With hybrid DFT (HSE06), we obtain for ceria (CeO<sub>2</sub>) in Fm-3m (+2% equibiaxial strain in (001)) a computed band gap E<sub>g</sub> of 3.3 eV. Measurements on unstrained CeO2 (Fm-3m) find a band gap of 3.2 eV (approximate value). Calculations on orthorhombic AgAlO<sub>2</sub> (+4.5% axial strain along [001] at fixed cross-section) with hybrid DFT (HSE06) yield a computed band gap E<sub>g</sub> of 2.3 eV. Measurements on unstrained AgAlO2 (orthorhombic β, Pna21) find a band gap of 2.95 eV. With DSH, we obtain for Sb<sub>2</sub>Se<sub>3</sub> in P-1 a computed band gap E<sub>g</sub> of 1.6 eV. Experiment gives Sb2Se3 (phase not stated) a band gap of 1.2 eV (direct, approximate). With r²SCAN+D3(BJ), we obtain for HfZr<sub>2</sub>Se<sub>3</sub>Te<sub>3</sub> in P3m1 (P = 4.5 GPa) a computed band gap E<sub>g</sub> of 0.0 eV. Calculations on GaAl<sub>5</sub>P<sub>5</sub>Sb in P3m1 (cell parameters taken from GaAl<sub>5</sub>As<sub>5</sub>Sb) with HISS yield a computed band gap E<sub>g</sub> of 0.9 eV. Calculations on Zn<sub>6</sub>Te<sub>5</sub>S in Cm with HSE06+D3(BJ) yield a computed band gap E<sub>g</sub> of 1.6 eV. Calculations on Hg<sub>7</sub>S<sub>2</sub>Se<sub>3</sub>Te<sub>2</sub> in R3m with r²SCAN+rVV10 yield a computed band gap E<sub>g</sub> of 0.0 eV. Calculations on Zr<sub>2</sub>RuRh in Fm-3m with MS-PBEl yield a computed band gap E<sub>g</sub> of 0.0 eV. Calculations on InBiO4 in Cmcm with hybrid DFT (HSE06) yield a computed band gap E<sub>g</sub> of 1.6 eV. With TPSSh, we obtain for Ca<sub>6</sub>SnO<sub>8</sub> in Fm-3m (P = 1.5 GPa) a computed band gap E<sub>g</sub> of 4.5 eV. Calculations on VRu2Zn in P4/mmm with M06-SX yield a computed band gap E<sub>g</sub> of 0.0 eV. With MS2, we obtain for Hf<sub>2</sub>AlB<sub>6</sub> in P6/mmm a computed band gap E<sub>g</sub> of 0.0 eV. With hybrid DFT (HSE06), we obtain for Fe<sub>8</sub>SbAs<sub>3</sub> in I4mm a computed band gap E<sub>g</sub> of 0.0 eV. Calculations on Pt<sub>4</sub>Pd<sub>6</sub>LiZn in I4/mmm with r²SCAN+rVV10 yield a computed band gap E<sub>g</sub> of 0.0 eV. Calculations on AgAl<sub>3</sub> in Pmmm (cell parameters taken from NiAl<sub>3</sub>) with hybrid DFT (HSE06) yield a computed band gap E<sub>g</sub> of 0.0 eV. With DFT (r2SCAN), we obtain for InGdPtGe<sub>2</sub> in I-4m2 a computed band gap E<sub>g</sub> of 0.0 eV.